## C11b CuHf₂, neutral antisite copper on the hafnium sublattice (Cu_Hf), under -1% of biaxial strain in the (001) plane, 27-atom cell, Cu-rich
PET-OMat-S (machine-learned potential) results
energy of formation: 0.90 eV

## TiBaSe₂H₂ [Pmm2]
DFT (PBE) results
calculated largest E_g near the Fermi energy: 0.656 eV
calculated ε(lowest unoccupied) − ε(highest occupied): 0.656 eV

## iridium ditelluride (IrTe₂), film, in (100) orientation,, about 10 Å thick
DFT (PBE) results
vacuum work function: 4.72 eV

## cobalt disilicide (CoSi₂) [R3̄m], palladium at the cobalt position (Pd_Co), under -1% of biaxial strain in the (111) plane, 1 in 8
PET-OMat-S (machine-learned potential) results
ΔE_sub: 0.67 eV

## ZrHf₄S₁₀ [C2/m]
SevenNet-0+D3(BJ) (machine-learned potential) results
lowest q = 0 optical phonon frequency ν_opt (minus sign if imaginary): 50.87 1/cm

## 4H-tin disulfide, atomically thin sheet, 2 layers
PBE+D3(BJ) results
cleavage energy E_cl: 0.33 J/m2

## Mg2HgZnO4 [Amm2], neutral Mg vacancy, 32-atom cell
r2SCAN meta-GGA results
total magnetization of the cell: 2 μB
highest spin magnetic moment among all atomic sites: 0.332 μB

## RuB2-type osmium diboride, (100) face, 7.2 Å film
DFT (PBE) results
electronic density of states near the Fermi level (within about 0.2 eV): 0.306 states/eV per atom

## MoW₄N₅ [P6̄m2], neutral molybdenum vacancy (V_Mo), 40-atom cell
rev-vdW-DF2 results
electronic density of states near the Fermi level (within about 0.4 eV): 0.461 states/eV per atom

## Ni₆CoFe [P4/mmm], neutral antisite cobalt on the nickel sublattice (Co_Ni) (next to 4 Fe and 8 Ni), 32-atom cell, from the pure elements
PET-OMat-S (machine-learned potential) results
energy of formation: 0.05 eV

## Bi4AsTe4Cl [C2/m], sheet, 1 layer
PBE+D3(BJ) results
E_vac − E_VBM: 4.87 eV

## boron nitride (BN) [P6̄m2], atomically thin sheet, 1 layer
rev-vdW-DF2 results
mean nearest-neighbour distance: 1.450 Å
thickness between the outermost atoms: 0.000 Å
length of lattice vector a: 2.511 Å